Simulation summary

We ran r²SCAN+rVV10 on H replacing Sb ($\mathrm{H_{Sb}}$) in tetragonal ordered Ga$_{0.5}$Al$_{0.5}$Sb [P$\bar{4}$m2, #115] (ordered phase of the alloy) and found that its distance from the H atom to its nearest neighbour, Al (charge 0) is 1.67 Å, its displacement of the H atom from the lattice site (charge 0) is 1.32 Å, its distance from the H atom to its nearest neighbour, Al (charge -2) is 1.67 Å and its displacement of the H atom from the lattice site (charge -2) is 1.20 Å.